Simulation summary

PBEsol + Landauer transport predicts that the Σ19 (116)[1-10] symmetric tilt grain boundary in bcc Mo (remark: the same calculation in r2SCAN missed its lab check) has an area-specific resistance of 0.824 fΩ m², a mean probability of electron backscattering at the interface of 51.2 % and an areal Landauer conductance of 0.6217 ×10¹⁵ S/m². r2SCAN+rVV10 gives polar orthorhombic (Pca21) ZrO2 with Sc on 6.25% of the cation sites and compensating vacancies on 1.56% of the O sites ((111) film at -3% biaxial strain, one quasi-random Zr30Sc2O63 cell, uniform polarization reversal with the polar and spacer layers swapping roles) (remark: not checked against measurements) a polarisation switching barrier of 33.9 meV per formula unit, a ΔE between final and initial polarization states, E_final − E_initial, with dopants kept on their original sites of 19.5 meV per formula unit, a half the switched polarization along c of 56.3 μC/cm² and a P_s (⊥ film plane) of 33.9 μC/cm². PBE0-D3(BJ)//ωB97X-D3(BJ) gives e + SiFClI → I + SiFCl+ + 2e (dissociative ionization, gas phase) (remark: not checked against measurements) a thermodynamic energy threshold E_thr at 0 K of 11.48 eV. r2SCAN+rVV10 predicts that a shorted capacitor of tetragonal (P42/nmc) Hf0.5Zr0.5O2 (100) between Mo(110) electrodes (8 cation planes thick, ordered alloy, clamped to the polar phase's lattice, pseudocubic indices, fourfold axis in the plane along the polar phase's long axis, bcc Mo strained to fit the film, abrupt single-domain model) (remark: not checked against measurements) has a polarisation perpendicular to the film for its central atomic structure at E = 0, relative to Fm-3m fluorite of 0.9 μC/cm², an electric displacement field at the center of the film of 1.0 μC/cm² and an out-of-plane strain at the film center relative to bulk with the same in-plane lattice parameters of 0.1 %.